| compound | space group | system | functional | E_vac − EF [eV] |
|---|---|---|---|---|
| Ni2Zn3Ge | Fd-3m | (110) surface, ending in half a plane of NiZn2 over Ni2Zn2Ge | r2SCAN | 4.4 |
| Ca2AuN | Cmcm | (010) surface, ending in Au over Ca | r2SCAN | 4.0 |
| Cu2ZnSnSeS3 | P1 | (11-1) surface, ending in S over CuZn | r2SCAN | 5.6 |
| Ba₆PdAg (0001) surface | P3̄1c, trigonal | top layer 3 Ba, then Pd | r2SCAN | 2.4 |
| Sc₈Te₃ (201̄) surface | C2/m, monoclinic | top layer Te, then ScTe | r2SCAN | 3.9 |
| orthorhombic Ni₃Sn₂ (001) surface | - | top layer Sn, then 3 Ni | r2SCAN | 4.7 |
| Pd₅ZnP (100) surface | P4/mmm, tetragonal | top layer Pd₂Zn, then Pd₃P | r2SCAN | 4.5 |
| Cu2C3S3 | P-1 | (100) surface, ending in half a plane of Cu over S | r2SCAN | 5.4 |
| Zr5MnSb3 | P-62m | (0001) surface, ending in Zr3Sb3 over 2 Zr | r2SCAN | 4.0 |
| TaFeCoGa (111) surface | F4̄3m, cubic | top layer 0.75 Co (out of Co), then Ga | r2SCAN | 4.0 |
| NiMn₂O₆ (0001) surface | P3̄1m, trigonal | top layer half a plane of Ni, then 3 O | r2SCAN | 6.7 |
| HoIr2Si2 | P4/nmm | (001) surface, ending in half a plane of Ho over Si | r2SCAN | 2.6 |
| TmPt₂Si₂ (101) surface | I4/mmm, tetragonal | top layer Pt, then Si | r2SCAN | 5.0 |
| YRu₃B₂ (0001) surface | P6/mmm, hexagonal | top layer YB₂, then 3 Ru | r2SCAN | 2.0 |
| rock salt NdP (110) surface | - | top layer half a plane of NdP, then NdP | r2SCAN | 3.9 |
| Mn₄CoAl₅ (100) surface | P4/mmm, tetragonal | top layer Mn₄Co, then 5 Al | r2SCAN | 3.9 |
| Ca2Ir5B4 | Fmmm | (001) surface, ending in 2 B over Ca | r2SCAN | 2.9 |
| La3RuSi3 | C2/m | (010) surface, ending in La3RuSi3 over La3RuSi3 | r2SCAN | 3.2 |
| Y₃Co₁₁B₄ (101̄1) surface | P6/mmm, hexagonal | top layer YCo₂B₂, then Co | r2SCAN | 4.0 |
| Ca₃Ag₂Al₇ (0001) surface | R3̄m, rhombohedral | top layer Ca, then 3 Al | r2SCAN | 1.7 |
| Sr₃Ru₄Ga₄ (110) surface | I4̄3m, cubic | top layer half a plane of Sr, then Ga | r2SCAN | 2.7 |
| HfZr₄TiSi₄ (110) surface | P4/m, tetragonal | top layer Zr, then HfTi | r2SCAN | 3.9 |
| Zr₂S (110) surface | Pnnm, orthorhombic | top layer Zr, then Zr and Zr | r2SCAN | 3.4 |
| BaPt₂ (100) surface | Fd3̄m, cubic | top layer 2 Pt, then Ba | r2SCAN | 3.8 |